Computed values

Crystal, Space group, Case, Method, Remark, Result
tetraarsenic triselenide, "R-3m, rhombohedral", -, vdW-DF-cx, -, lowest q = 0 optical phonon frequency ν_opt (minus sign if imaginary) 41.61 1/cm
CaF2-type platinum dialuminide, -, +3.38% shear strain between [001] and [110], PET-MAD-S 1.6 (machine-learned potential), -, lowest q = 0 optical phonon frequency ν_opt (minus sign if imaginary) 227.3 1/cm
LiYSe2, "I41/amd, tetragonal", on the lattice of LiYS2, PBEsol, -, lowest q = 0 optical phonon frequency ν_opt (minus sign if imaginary) 71.88 1/cm
AlB2-type zirconium diboride, "P6/mmm, hexagonal", +1% biaxial strain in the (10-10) plane, r²SCAN, -, lowest q = 0 optical phonon frequency ν_opt (minus sign if imaginary) 436.8 1/cm
SRO, "I4/mcm, tetragonal", -, r²SCAN, -, lowest q = 0 optical phonon frequency ν_opt (minus sign if imaginary) -86.85 1/cm
Hg2Ge2P3As, "C2, monoclinic", -, PBEsol, -, lowest q = 0 optical phonon frequency ν_opt (minus sign if imaginary) 34.24 1/cm
MoCdInF6, "P312, trigonal", -, r²SCAN, -, lowest q = 0 optical phonon frequency ν_opt (minus sign if imaginary) 51.88 1/cm
Rb2AgAuTe2, "P-6m2, hexagonal", -, r²SCAN, -, lowest q = 0 optical phonon frequency ν_opt (minus sign if imaginary) 32.48 1/cm
Y3PdAg2, "P4/mmm, tetragonal", at 1.5 GPa, PET-MAD-S 1.6 (machine-learned potential), -, lowest q = 0 optical phonon frequency ν_opt (minus sign if imaginary) 57.54 1/cm
Zn2Hg2STe3, "R3m, rhombohedral", -, MACE-MPA-0 (machine-learned potential), -, lowest q = 0 optical phonon frequency ν_opt (minus sign if imaginary) 22.03 1/cm
LaInC, "P4/nmm, tetragonal", -, MACE-MPA-0 (machine-learned potential), doubtful: it relaxed to a cell whose proportions differ from the given one's by over 8%, lowest q = 0 optical phonon frequency ν_opt (minus sign if imaginary) -263.2 1/cm
Sr4SbCl5, "Immm, orthorhombic", -, PET-OMat-S (machine-learned potential), -, lowest q = 0 optical phonon frequency ν_opt (minus sign if imaginary) 38.92 1/cm
AgAuAl2O4, "P-6m2, hexagonal", at 10 GPa, PBEsol, -, "lowest q = 0 optical phonon frequency ν_opt (minus sign if imaginary) 51.21 1/cm; mean phonon thermal conductivity κph at a temperature of 300 K 56.11 W/(m·K); κL (⊥ c, 300 K) 65.56 W/(m·K); κL along the c axis at 300 K 37.21 W/(m·K); average κL at 300 K (isotopically pure) 56.53 W/(m·K)"
KIrS2, "R3m, rhombohedral", +3% uniaxial strain along [0001], PET-OMAD-S+D3(BJ) (machine-learned potential), -, lowest q = 0 optical phonon frequency ν_opt (minus sign if imaginary) 109.2 1/cm
WAg3, "Pmmm, orthorhombic", -, EAM (force field), -, lowest q = 0 optical phonon frequency ν_opt (minus sign if imaginary) 50.08 1/cm
SnZnS2, "R3m, rhombohedral", -, rev-vdW-DF2, -, lowest q = 0 optical phonon frequency ν_opt (minus sign if imaginary) 40.69 1/cm